| compound | symmetry | case | theory | remark | incompressibility [GPa] | lab value |
|---|---|---|---|---|---|---|
| Sc8YInN10 | P-1 | - | MACE-MPA-0 (machine-learned potential) | - | 177 | - |
| trigonal Te | - | - | DFT-LDA | - | 44 | bulk modulus = 23 GPa (298 K, isothermal) |
| Ta2NbP3 | P-62c | - | PET-OMat-S (machine-learned potential) | - | 156 | - |
| diamond cubic Si | Fd-3m | - | rVV10 | - | 87 | bulk modulus = 98.8 GPa (300 K) |
| SnSi7 | P-4m2 | - | GFN1-xTB (tight binding) | - | 82 | - |
| MoSTe | P63mc | - | r2SCAN+D3(BJ)-ATM+SOC | - | 49 | - |
| Cs2CuBiCl6 | P4/mmm | - | PET-MAD-S 1.6 (machine-learned potential) | - | 30 | - |
| zinc-blende BSb | - | - | DFT (r2SCAN) | - | 105 | - |
| α-Al | - | - | DFT (PBE) | - | 79 | bulk modulus = 72.2 GPa (fcc, 298 K) |
| CdHgS2 | P-4m2 | - | DFT (r2SCAN) | - | 59 | - |
| RuP2 | Pnnm | cell parameters taken from RuAs2 | DFT (r2SCAN) | - | 91 | - |
| InGa2Al2P5 | R3m | - | PET-OMat-S (machine-learned potential) | - | 74 | - |
| FePdB2 | Amm2 | - | SevenNet-0 (machine-learned potential) | doubtful: it relaxed to a cell whose proportions differ from the given one's by over 8% | 206 | - |
| cubic perovskite KMgF3 | Pm-3m | - | SevenNet-0 (machine-learned potential) | - | 69 | bulk modulus = 75.11 GPa (cubic perovskite, 293 K, adiabatic, from single-crystal elastic constants, ultrasonic pulse) |
| ZrMo3N4 | P2/m | - | PET-MAD-S 1.6 (machine-learned potential) | - | 278 | - |
| InAlBi2 | R3m | on the lattice of InAlSb2 | PBE+D3 | - | 57 | - |
| Li2AgBi | Cmcm | - | MACE-MPA-0 (machine-learned potential) | - | 29 | - |
| PbGe | F-43m | - | DFT (r2SCAN) | - | 42 | - |
| InGaTe2 | P-6m2 | - | PBE+D3(BJ) | - | 25 | - |
| Ag2CuAl | I-4m2 | - | EAM (force field) | - | 123 | - |
| fcc In | - | - | RPBE | - | 31 | In (I4/mmm): bulk modulus = 39.3 GPa (298 K) |
| cubic perovskite AlBiO3 | - | - | MACE-MPA-0 (machine-learned potential) | - | 195 | - |
| ZrTi2NbSi8 | Pmm2 | - | MACE-MPA-0 (machine-learned potential) | - | 153 | - |
| Mn5FeSn2 | Amm2 | - | PET-OMat-S (machine-learned potential) | - | 173 | - |